Computed values

compound; symmetry; system; method; result
Au6Sn2Bi3Sb; Amm2; -0.8% uniaxial strain along [001]; HSE12; calculated band gap Eg 0.0 eV
AuRhO2; P6_3/mmc, no. 194; -; DFT-PBEsol; min. optical phonon freq. at Γ (imag. as negative) 44.47 cm-1